First-principles data

With PET-MAD-S 1.6 (machine-learned potential), we obtain for B$_{2}$NSb in R3m, no. 160 a formation energy of 0.74 eV/atom.
Calculations on germanium carbide (GeC) in P6$_{3}$/mmc, no. 194 with DFT-LDA yield a formation energy of 0.92 eV/atom.
Calculations on HfCrCN in P3m1, no. 156 with PW91 (remark: doubtful: it includes the strain energy of another functional's geometry) yield a formation energy of -0.40 eV/atom.
With rev-vdW-DF2, we obtain for PbSnSSe in R3m, no. 160 a formation energy of -0.36 eV/atom.
With DFT-LDA, we obtain for In$_{3}$PAsSb in Pm, no. 6 (remark: doubtful: it includes the strain energy of another functional's geometry) a formation energy of -0.11 eV/atom.
Calculations on Pb2LaIrO6 in R-3 with TPSS (remark: doubtful: it includes the strain energy of another functional's geometry) yield a formation energy of -1.54 eV/atom.
With rSCAN, we obtain for Al$_{2}$SnO$_{5}$ in Pnma, no. 62 (remark: doubtful: it includes the strain energy of another functional's geometry) a formation energy of -2.63 eV/atom.
With SevenNet-l3i5 (machine-learned potential), we obtain for In2GaAlO6 in R3 a formation energy of -1.96 eV/atom.